DFT results

We ran r2SCAN+rVV10 on the Rh-Ni compound Rh5Ni4 (No. 139) and found that its net magnetic moment μ is 0.85 μB per atom.